Relaxed structures from a DFT study of interstitial H near the interface of Al2O3 on cation-terminated In0.5Ga0.5As(001)

They can include metastable forms and reference structures, such as a clean host or a free molecule. Learned potentials proposed many of the starting structures, and made any amorphous part.

A periodic cell (Al58As48Ga28H3In28O98, charge -1), relaxed in HSE06:
263
Lattice="11.849 0 0 0 11.7451 0 0.4268 0.5867 31.418" pbc="T T T"
In 6.517 5.633 0.036
In 0.485 0.112 0.072
Ga 9.093 3.136 0.086
O 7.866 10.591 0.121
Ga 2.665 3.307 0.237
In 11.427 6.614 0.273
In 6.145 0.064 0.459
Ga 8.968 9.276 0.833
Ga 2.923 9.178 0.852
As 4.399 4.733 1.523
As 7.655 1.815 1.658
As 10.269 4.712 1.654
As 1.687 1.675 1.831
As 1.551 7.478 1.823
As 7.537 7.468 1.75
As 10.555 10.776 1.873
As 4.443 10.633 2.01
In 0.06 3.228 3.122
In 5.942 3.272 3.085
Ga 9.036 0.372 3.219
Ga 3.119 6.091 3.182
Ga 8.903 6.081 3.241
In 6.015 8.969 3.289
In 0.092 9.123 3.314
Ga 3.023 0.354 3.394
As 1.702 4.645 4.623
As 7.649 10.549 4.619
As 4.482 1.804 4.715
As 10.329 1.844 4.707
As 7.537 4.639 4.688
As 4.352 7.598 4.725
As 10.316 7.58 4.67
As 1.694 10.556 4.785
In 6.055 0.254 6.132
In 0.117 6.136 6.11
Ga 8.974 9.084 6.129
In 11.906 0.32 6.161
Ga 3.055 3.227 6.153
Ga 8.941 3.237 6.181
In 5.997 6.148 6.164
Ga 3.04 9.09 6.224
As 7.603 1.742 7.632
As 1.682 1.768 7.618
As 4.407 4.685 7.625
As 10.354 4.695 7.602
As 1.659 7.61 7.634
As 7.595 7.64 7.608
As 4.438 10.567 7.625
As 10.324 10.558 7.601
Ga 3.05 0.29 9.08
Ga 8.976 0.275 9.091
In 6.007 3.224 9.096
In 11.927 3.221 9.102
Ga 3.045 6.148 9.081
Ga 8.994 6.173 9.057
In 6.001 9.09 9.111
In 11.899 9.088 9.088
As 4.406 1.764 10.549
As 1.672 4.712 10.547
As 7.638 4.706 10.518
As 1.654 10.566 10.52
As 10.35 1.731 10.562
As 4.414 7.583 10.551
As 10.336 7.605 10.568
As 7.603 10.562 10.55
In 6.048 0.337 12.011
Ga 3.038 3.25 12.004
Ga 8.993 3.243 12.008
In 6.073 6.164 12.028
Ga 2.988 9.048 11.956
Ga 8.94 9.067 12.018
In 11.94 0.266 12.06
In 11.957 6.161 12.065
As 4.377 10.546 13.303
As 4.483 4.665 13.448
As 1.643 1.833 13.481
As 7.622 1.827 13.484
As 10.354 4.692 13.51
As 7.611 7.632 13.544
As 1.641 7.676 13.543
As 10.308 10.511 13.466
Ga 3.048 11.998 14.749
Ga 8.972 0.287 14.888
Ga 3.168 6.208 14.854
In 5.965 9.219 14.865
Ga 9.056 6.176 15.045
In 6.008 3.228 15.051
In 11.832 3.191 15.071
In 11.71 8.978 15.077
As 1.994 4.485 16.229
As 1.544 10.696 16.195
As 4.581 1.375 16.302
As 4.475 7.698 16.349
As 7.469 10.754 16.33
As 10.353 1.562 16.511
As 7.738 4.589 16.464
As 10.405 7.409 16.709
Ga 8.719 9.012 17.473
Ga 2.813 9.091 17.47
Ga 3.128 2.715 17.624
In 6.301 6.338 17.746
H 4.924 5.052 17.851
In 0.422 0.456 18.033
Ga 8.848 2.828 17.989
O 1.523 7.874 18.179
In 1.595 5.837 18.293
O 7.305 8.101 18.349
In 6.09 12.068 18.326
O 1.597 2.12 18.596
O 7.827 1.493 18.932
O 4.212 3.202 19.036
H 9.616 3.678 19.037
O 2.724 9.966 19.124
O 8.712 10.085 19.135
O 4.345 0.642 19.636
Al 4.678 4.82 19.585
O 3.333 5.995 19.57
Al 1.191 8.649 19.718
Al 7.178 9.224 19.715
O 5.687 10.186 19.656
O 0.807 4.644 19.82
O 11.416 9.313 19.843
O 6.095 5.898 19.859
O 11.622 11.75 19.936
Al 1.193 2.946 20.111
Al 10.15 10.631 20.111
Al 3.989 10.723 20.131
Al 4.372 2.224 20.599
O 12.052 7.148 20.653
Al 8.031 1.499 20.754
O 11.495 2.507 20.829
O 6.284 2.205 20.912
O 2.42 8.334 20.988
O 9.588 0.513 21.114
Al 3.194 6.808 21.09
O 2.608 2.902 21.163
O 7.229 8.224 21.215
O 4.783 4.069 21.314
Al 0.53 5.585 21.269
Al 6.25 6.715 21.4
Al 11.013 8.422 21.419
O 8.591 3.117 21.492
O 9.602 9.634 21.501
Al 11.433 0.831 21.6
O 3.222 10.65 21.828
Al 10.32 3.312 21.928
Al 6.679 3.714 21.894
O 7.372 11.942 21.927
O 2.196 5.668 22.044
O 4.623 6.95 22.064
O 4.332 1.226 22.204
O 10.988 4.959 22.182
O 1.25 0.92 22.398
Al 3.138 4.088 22.436
O 6.98 5.438 22.39
O 9.91 7.432 22.483
Al 8.49 8.592 22.517
O 0.395 9.148 22.525
Al 2.216 9.278 22.483
Al 6.017 1.107 22.604
Al 9.008 11.484 22.791
Al 2.893 12.139 22.823
O 10.885 11.489 23.054
O 11.029 2.396 23.275
O 6.549 2.716 23.353
Al 10.326 6.049 23.471
O 1.64 3.766 23.622
O 4.21 4.76 23.707
O 2.906 8.114 23.664
O 8.544 9.984 23.705
Al 1.044 2.091 23.774
Al 3.831 6.568 23.832
Al 11.865 10.294 23.836
O 8.871 1.17 23.945
O 7.617 7.694 23.856
Al 7.358 5.981 24.049
O 1.84 10.361 24.107
O 9.018 5.192 24.256
O 6.205 0.481 24.383
O 2.815 1.313 24.363
O 11.789 6.377 24.433
Al 7.371 1.794 24.58
Al 1.216 5.115 24.731
O 5.275 6.809 24.802
Al 10.334 1.693 24.891
Al 2.427 9 25.114
Al 8.186 8.953 25.117
O 12.111 1.462 25.226
O 11.062 9.579 25.234
Al 5.081 4.709 25.259
O 6.849 4.813 25.265
O 2.662 5.938 25.268
O 6.367 9.562 25.428
O 9.501 7.59 25.565
Al 8.576 4.149 25.729
Al 11.429 7.79 25.703
O 10.262 3.364 25.81
Al 3.72 1.501 25.876
Al 5.411 8.175 25.928
Al 6.108 11.255 25.86
O 4.65 3.069 25.978
O 7.862 2.528 26.051
O 1.27 8.322 26.225
O 3.746 8.786 26.242
O 9.776 0.513 26.285
O 1.052 4.327 26.32
O 4.611 11.853 26.547
O 8.619 9.714 26.704
Al 10.312 10.521 26.692
Al 0.767 1.067 26.828
O 4.553 5.381 26.936
Al 2.642 5.119 27.023
O 2.419 1.509 27.119
Al 11.446 3.675 27.1
O 11.165 6.584 27.052
Al 9.403 6.67 27.06
O 6.594 7.491 27.11
O 12.125 11.196 27.063
O 6.976 12.067 27.223
O 8.747 5.064 27.267
Al 8.486 1.302 27.368
Al 2.623 8.109 27.605
Al 4.87 3.689 27.742
O 11.585 2.079 27.878
O 1.946 6.466 27.992
Al 7.659 8.851 28.042
Al 5.618 6.348 28.146
O 3.116 3.825 28.214
O 10.851 9.469 28.208
Al 12.133 6.217 28.445
O 4.188 7.581 28.417
Al 5.437 12.15 28.353
O 4.928 2.124 28.486
O 8.783 2.69 28.529
O 6.281 4.635 28.489
O 8.891 7.479 28.475
O 6.099 9.716 28.475
Al 0.392 10.428 28.61
Al 8.02 4.24 28.725
O 11.767 4.508 28.693
O 1.984 9.544 28.691
Al 3.097 1.973 28.753
O 9.255 12.082 28.838
O 3.736 11.92 29.138
Al 10.609 1.396 29.232
Al 5.217 8.575 29.44
Al 10.021 8.491 29.454
O 8.477 9.526 29.513
O 11.469 7.202 29.679
O 11.783 11.771 29.726
O 6.186 7.116 29.773
Al 3.052 10.493 29.757
Al 8.077 11.176 29.774
O 6.528 12.056 29.837
O 1.736 2.136 29.919
Al 0.651 3.538 30.018
O 8.322 4.76 30.446
O 10.898 2.682 30.559
O 4.194 9.394 30.584
H 4.143 3.253 30.689
O 1.497 4.645 31.07
O 10.459 8.801 31.183
O 2.166 10.798 31.242

A periodic cell (Al116As96Ga56H5In56O196, charge +1), relaxed in HSE06:
525
Lattice="11.849 11.7451 0 -11.849 11.7451 0 0.4268 0.5867 31.418" pbc="T T T"
In -5.345 5.646 0.003
In -5.342 17.379 0.04
Ga -2.777 3.126 0.064
O -3.982 10.576 0.133
O 7.868 10.587 0.131
In -11.347 11.831 0.076
In 0.491 11.857 0.08
Ga -2.765 14.884 0.098
Ga 2.669 3.301 0.232
Ga 2.673 15.066 0.242
In -0.439 6.613 0.271
In -0.416 18.345 0.278
In -5.706 11.793 0.469
In 6.139 11.794 0.468
Ga -8.916 9.149 0.832
Ga -2.88 9.264 0.847
Ga 8.966 9.263 0.835
Ga 2.911 9.163 0.85
As 4.399 4.727 1.523
As 4.407 16.486 1.52
As -1.587 4.698 1.641
As -4.19 13.538 1.666
As 7.657 13.541 1.656
As -1.58 16.452 1.664
As -4.306 7.443 1.751
As 1.55 7.456 1.823
As -10.143 13.396 1.823
As 1.706 13.409 1.83
As -4.306 19.194 1.759
As 1.566 19.201 1.823
As -1.289 10.762 1.882
As 10.559 10.758 1.871
As -7.409 10.607 2.008
As 4.436 10.613 2.015
In 0.062 3.205 3.095
In -5.904 15.001 3.079
In 0.064 14.954 3.116
In 5.948 15.005 3.072
Ga -2.941 6.054 3.247
Ga 3.119 6.071 3.191
Ga -2.809 12.094 3.234
Ga 9.041 12.097 3.22
Ga 3.124 17.82 3.197
In -5.829 8.947 3.279
In 6.015 8.95 3.282
In 0.099 9.103 3.313
Ga -2.941 17.811 3.258
In 0.102 20.85 3.301
Ga -8.821 12.075 3.399
Ga 3.027 12.082 3.406
As 1.707 4.605 4.619
As -4.192 10.514 4.629
As 7.66 10.517 4.62
As 1.712 16.358 4.632
As -1.508 1.826 4.703
As -4.3 4.604 4.696
As -7.482 7.581 4.736
As -1.524 7.558 4.676
As 4.363 7.576 4.733
As -7.361 13.53 4.716
As 4.493 13.536 4.718
As -1.511 13.571 4.717
As -4.304 16.354 4.697
As -1.518 19.311 4.676
As -10.143 10.523 4.79
As 1.708 10.523 4.799
In 0.067 0.296 6.148
In 0.128 6.102 6.1
Ga -2.864 9.053 6.142
Ga 8.987 9.06 6.137
In -5.788 11.974 6.123
In 6.069 11.974 6.119
In 0.127 17.856 6.107
Ga -2.891 3.204 6.189
Ga 3.061 3.199 6.159
In -5.84 6.118 6.162
In 6.005 6.119 6.168
Ga -8.794 9.064 6.234
Ga 3.058 9.055 6.239
In 0.066 12.039 6.159
Ga 3.067 14.948 6.166
Ga -2.9 14.955 6.195
As 1.696 1.727 7.626
As -1.477 4.665 7.612
As 4.416 4.654 7.64
As -4.236 7.596 7.621
As 1.681 7.554 7.644
As 7.615 7.604 7.618
As -7.394 10.544 7.636
As -1.509 10.53 7.615
As 4.47 10.535 7.633
As 10.344 10.534 7.609
As -4.236 13.444 7.645
As 7.63 13.435 7.642
As 1.701 13.473 7.63
As -1.486 16.421 7.616
As 4.424 16.405 7.644
As 1.679 19.317 7.645
In 0.097 3.185 9.1
Ga -2.837 6.131 9.069
Ga 3.06 6.1 9.111
In 0.073 9.042 9.073
In -5.826 9.059 9.104
In 6.039 9.061 9.118
Ga -8.784 12.003 9.09
Ga -2.865 11.98 9.106
Ga 3.077 11.993 9.079
Ga 9.002 11.977 9.114
In -5.836 14.925 9.096
In 0.094 14.938 9.09
In 6.034 14.925 9.083
Ga -2.848 17.887 9.079
Ga 3.065 17.866 9.101
In 0.074 20.805 9.079
As -4.187 4.649 10.531
As -10.177 10.529 10.539
As 1.69 10.506 10.517
As -4.221 16.416 10.538
As 1.684 4.652 10.585
As -1.488 7.57 10.577
As 4.451 7.552 10.564
As -4.229 10.51 10.581
As 7.65 10.507 10.598
As 10.381 13.437 10.586
As -7.428 13.465 10.577
As -1.485 13.451 10.564
As 4.449 13.455 10.553
As 1.683 16.422 10.563
As -1.481 19.324 10.582
As 4.444 19.309 10.572
Ga -2.827 3.197 12.018
Ga 3.045 3.179 12.039
In -5.744 6.124 12.02
Ga -2.874 9.018 12.032
Ga 3.038 9.014 11.96
In -5.798 12.02 12.031
In 0.109 11.953 12.012
In 6.082 12.031 12.03
Ga 3.066 14.94 11.968
Ga -2.853 14.955 11.993
Ga 3.022 20.777 11.966
In 0.114 6.122 12.075
In 6.064 6.116 12.064
Ga 9.003 9.016 12.063
In 11.971 11.975 12.081
In 0.125 17.882 12.078
As -7.457 10.492 13.377
As 4.435 10.479 13.351
As 1.693 13.493 13.424
As 4.503 16.352 13.425
As 1.686 1.743 13.549
As -1.454 4.614 13.542
As 4.439 4.636 13.495
As 1.7 7.617 13.537
As -1.506 10.478 13.472
As 10.376 10.46 13.539
As -4.213 13.539 13.478
As 7.667 13.522 13.514
As -1.479 16.384 13.516
As -4.18 7.551 13.573
As -4.182 19.3 13.584
As 1.704 19.375 13.563
Ga 3.103 11.977 14.741
Ga 3.182 17.846 14.842
Ga 3.075 6.096 14.944
In -5.883 9.082 14.865
In 6.007 9.11 14.897
Ga -8.74 11.953 14.865
Ga -2.857 12.007 14.864
Ga 9.027 12 14.924
In -0.002 8.988 15.012
In -5.868 14.91 15.003
In 0.067 14.862 14.971
In 6.03 14.942 15.016
In 0.106 3.19 15.104
Ga -2.789 6.042 15.055
Ga -2.822 17.78 15.062
In 0.042 20.748 15.117
As -4.399 10.71 16.244
As 1.609 10.705 16.207
As 1.921 16.262 16.248
As 7.482 10.72 16.331
As 4.574 13.172 16.308
As 4.5 7.563 16.395
As -10.16 10.621 16.424
As -7.272 13.187 16.384
As 4.561 19.222 16.409
As 1.788 4.672 16.497
As -1.485 13.337 16.46
As 10.397 13.318 16.524
As -4.21 16.285 16.528
As -1.406 7.432 16.624
As 7.682 16.306 16.553
As -1.435 19.152 16.672
Ga -2.997 9.143 17.429
Ga 2.888 9.054 17.419
Ga 2.955 20.624 17.549
Ga 8.76 9.075 17.572
Ga -8.756 14.613 17.643
Ga 3.143 14.576 17.619
In -5.444 18.176 17.81
In -5.267 6.536 17.868
In 0.602 17.671 17.901
In 0.429 12.286 17.967
Ga -2.935 14.617 17.992
Ga 8.88 14.561 18.019
In -11.452 12.218 18.096
O 1.51 8.018 18.176
O 1.482 19.622 18.249
In 0.51 6.182 18.275
In -5.579 12.095 18.277
In 6.103 12.118 18.291
O 7.379 8.13 18.448
O -4.209 8.183 18.531
O 1.608 13.944 18.541
O 1.641 2.093 18.616
O -2.857 10.338 18.89
O 7.838 13.244 18.941
O -3.94 13.312 18.941
O 4.357 15.088 18.933
O -7.513 15.077 18.97
H -2.12 15.504 18.978
H -2.199 3.687 19.054
O 2.813 10.032 19.095
O -8.217 9.644 19.192
O 8.667 10.174 19.176
O 3.373 6.027 19.53
O 3.38 17.78 19.497
Al 1.374 9.002 19.609
O -7.369 12.424 19.59
O 4.339 12.47 19.594
O 5.695 10.261 19.672
O 0.672 16.477 19.695
O 0.736 4.628 19.759
Al 4.574 4.84 19.81
Al 7.166 9.296 19.784
O -5.637 10.447 19.842
Al 4.596 16.6 19.763
O -5.785 17.58 19.807
O 6.082 17.586 19.786
Al 0.78 20.067 19.754
Al -4.179 9.356 19.918
O -0.296 9.412 19.933
O -0.14 11.854 19.908
H 3.125 20.857 19.861
O -0.665 20.988 19.852
O 11.648 11.674 20.006
Al 1.151 14.785 20.021
Al 1.189 2.966 20.081
Al -1.58 10.726 20.069
Al 4.024 10.817 20.147
Al 10.087 10.693 20.169
Al -7.364 10.82 20.286
O -0.084 6.965 20.435
Al -7.416 13.988 20.564
Al 4.392 14.019 20.569
O -0.053 18.837 20.711
O -0.347 2.489 20.811
Al 8.013 13.248 20.764
Al -3.798 13.272 20.759
O -0.352 14.326 20.826
O 2.24 20.109 20.827
O -5.532 13.993 20.916
O 6.283 13.984 20.909
Al 3.095 6.812 21.014
O 2.268 8.321 20.965
O 2.59 14.73 21.045
Al 3.099 18.556 20.983
O 2.634 2.921 21.106
O -2.507 9.451 21.127
O -2.235 12.251 21.092
O 9.577 12.287 21.114
Al 0.452 5.528 21.23
O -4.676 8.178 21.247
O 7.144 8.24 21.243
Al 0.438 17.279 21.244
Al -0.861 8.334 21.298
Al -5.658 6.714 21.354
Al 6.181 6.715 21.374
O -7.076 15.779 21.395
O 4.747 15.797 21.361
O -3.248 14.88 21.512
O 8.581 14.867 21.506
Al -1.012 20.209 21.517
O 9.47 9.703 21.564
Al -0.384 12.638 21.604
Al 11.444 12.588 21.644
O -8.507 10.587 21.789
O 3.18 10.638 21.798
Al -1.528 3.285 21.927
O 7.344 11.945 21.92
Al -5.122 15.47 21.927
Al 6.738 15.454 21.924
O 2.106 17.418 21.95
O 2.112 5.66 21.989
O 4.543 6.931 22.004
O -4.436 12.019 21.977
Al -1.534 15.068 21.962
O 4.537 18.692 21.961
O -7.48 12.906 22.148
O -0.897 4.926 22.219
O 4.308 12.972 22.164
O -0.919 16.716 22.229
Al 3.082 4.089 22.442
O -10.56 12.634 22.385
O 1.267 12.71 22.384
Al 3.076 15.85 22.409
O -4.91 17.216 22.383
O 6.919 17.201 22.375
Al 2.174 21.042 22.405
O -1.939 7.44 22.469
Al -3.386 8.529 22.499
O 0.306 9.036 22.519
Al 2.14 9.256 22.474
O -2.06 19.207 22.541
O 0.342 20.893 22.489
Al 8.365 8.621 22.587
Al -5.815 12.889 22.643
Al 5.989 12.854 22.614
Al 8.986 11.464 22.801
Al -2.839 11.559 22.82
Al -8.922 12.089 22.81
Al 2.881 12.128 22.812
O -0.962 11.418 22.941
O 10.872 11.466 23.043
O -0.802 2.32 23.23
O -0.818 14.087 23.253
O -5.287 14.483 23.381
O 6.532 14.452 23.363
Al -1.567 6.055 23.486
Al -1.595 17.824 23.518
O 2.858 19.842 23.549
O 1.624 3.744 23.611
O 2.873 8.105 23.634
O -3.218 9.968 23.604
O 1.616 15.522 23.591
O 4.163 4.766 23.705
O 4.161 16.515 23.684
Al 1.079 2.051 23.776
Al 3.799 6.569 23.823
O 8.485 10.006 23.763
Al -0.048 10.222 23.799
Al 1.058 13.832 23.792
Al 3.824 18.323 23.796
Al 0.009 22.039 23.835
O -4.209 7.711 23.876
O 7.549 7.717 23.913
O 8.863 12.914 23.928
O -2.96 12.938 23.987
O 1.851 22.099 24.017
Al -4.6 6.022 24.063
O 1.778 10.327 24.05
Al -4.596 17.754 24.081
O -2.901 5.217 24.246
O -9.003 13.035 24.338
O -2.908 16.958 24.266
O -0.088 6.363 24.433
O -5.636 12.247 24.397
O 6.18 12.218 24.38
O 2.807 13.034 24.361
O -0.095 18.144 24.423
Al 7.364 13.517 24.584
Al -4.474 13.555 24.62
Al 1.188 5.106 24.727
Al 1.193 16.891 24.709
O 5.322 18.603 24.673
O 5.265 6.813 24.766
Al 10.329 13.427 24.887
Al -1.514 13.481 24.945
Al 2.432 20.716 25.033
Al -3.608 8.978 25.085
Al 2.397 8.986 25.093
O 0.265 1.439 25.211
Al 8.155 8.958 25.169
O -0.812 9.588 25.239
O 0.26 13.233 25.24
Al 5.048 16.355 25.217
O 6.796 16.535 25.241
O 2.637 17.734 25.213
O -0.796 21.331 25.225
O 2.631 5.943 25.255
Al -6.816 16.425 25.259
O -5.053 16.546 25.277
O -5.442 9.591 25.373
O 6.345 9.565 25.455
O -2.332 7.596 25.553
O -2.358 19.338 25.567
Al -3.301 4.154 25.702
Al -0.432 7.78 25.706
Al -3.305 15.924 25.741
Al -0.43 19.55 25.707
O -1.593 3.368 25.772
Al -6.401 8.195 25.847
O -1.586 15.156 25.798
Al 5.394 8.168 25.929
Al -5.731 11.259 25.872
Al 6.09 11.254 25.872
Al -8.129 13.223 25.881
Al 3.699 13.21 25.889
O 7.855 14.274 26.035
O -7.218 14.794 25.972
O 4.627 14.768 25.96
O -3.978 14.294 26.077
O 3.763 20.51 26.14
O 1.247 8.324 26.215
O 3.721 8.773 26.212
O 1.276 20.089 26.17
O 1.041 4.31 26.311
O -2.067 12.284 26.306
O 9.761 12.259 26.274
O 1.056 16.088 26.29
O -7.239 11.832 26.545
O 4.59 11.829 26.558
O -3.221 9.739 26.677
O 8.613 9.716 26.733
Al -1.529 10.538 26.706
Al 10.301 10.528 26.701
Al 0.757 1.065 26.827
Al 0.753 12.82 26.848
O 4.528 5.374 26.922
O 4.538 17.118 26.852
Al 2.62 5.113 27.025
O -0.695 6.566 27.048
Al -2.457 6.666 27.044
O -5.25 7.494 27.044
Al 2.638 16.879 26.996
Al -0.425 3.676 27.093
O 6.591 7.48 27.096
O 0.271 11.201 27.066
O -9.437 13.237 27.111
O 2.407 13.253 27.13
Al -0.395 15.446 27.099
O -0.684 18.342 27.051
Al -2.449 18.424 27.073
O 0.26 22.939 27.053
O -3.128 5.067 27.24
O -4.871 12.085 27.224
O 6.962 12.078 27.219
O -3.118 16.824 27.277
Al -3.363 13.06 27.399
Al 8.475 13.058 27.373
Al 2.637 19.868 27.546
Al 2.61 8.11 27.597
Al -6.992 15.427 27.742
Al 4.856 15.436 27.723
O -0.286 2.073 27.861
O -0.279 13.846 27.875
O 1.948 18.234 27.948
O 1.93 6.467 27.985
Al -4.191 8.866 28.01
Al 5.609 6.342 28.136
Al 7.655 8.848 28.07
Al 5.613 18.104 28.081
O 3.103 3.815 28.207
O -1.002 9.479 28.212
O 3.112 15.588 28.19
O -0.992 21.2 28.197
O 4.197 19.335 28.349
Al 0.27 6.211 28.448
O -2.969 7.492 28.445
O 4.184 7.584 28.392
O -5.765 9.722 28.414
Al -6.411 12.138 28.363
Al 5.435 12.157 28.369
O 6.253 16.397 28.448
Al 0.298 17.982 28.442
O 6.099 9.705 28.487
O -6.928 13.859 28.475
O 4.919 13.877 28.476
O -3.069 14.448 28.546
O 8.727 14.446 28.513
O -5.583 16.376 28.479
O -2.961 19.225 28.49
Al 0.391 10.434 28.619
O 2.003 21.288 28.644
Al 0.403 22.156 28.592
O -0.087 4.499 28.687
O 1.983 9.549 28.68
Al -3.843 15.993 28.738
Al 7.988 15.996 28.707
O -0.057 16.271 28.685
O 9.261 12.092 28.836
Al -8.759 13.707 28.751
Al 3.093 13.728 28.761
O -2.59 12.095 28.855
O -8.115 11.914 29.137
O 3.735 11.929 29.152
Al 10.642 13.108 29.24
Al -1.237 13.16 29.246
Al -1.842 8.492 29.447
Al -6.632 8.576 29.393
Al 5.205 8.566 29.439
O -3.389 9.531 29.491
O 8.49 9.534 29.523
Al -1.821 20.238 29.463
O -5.662 7.121 29.72
O -0.399 7.197 29.674
Al -8.796 10.479 29.741
O -0.06 11.788 29.724
O -0.363 18.957 29.68
O -0.047 23.492 29.717
O 6.173 7.106 29.766
Al 3.049 10.494 29.757
Al -3.762 11.179 29.789
Al 8.087 11.184 29.784
O -5.32 12.04 29.842
O 6.534 12.058 29.84
O 1.722 2.121 29.906
O 1.731 13.898 29.917
Al 0.644 3.529 30.018
Al 0.652 15.301 30.028
O -3.55 4.762 30.429
O -0.959 2.669 30.546
O -3.542 16.507 30.458
O -7.649 9.376 30.554
O 4.182 9.384 30.58
O -0.95 14.448 30.563
H -7.71 14.991 30.676
H 4.135 15.01 30.677
O 1.496 4.63 31.071
O 1.501 16.405 31.081
O -1.403 8.801 31.174
O -9.685 10.761 31.226
O 2.156 10.787 31.24
O -1.388 20.534 31.192
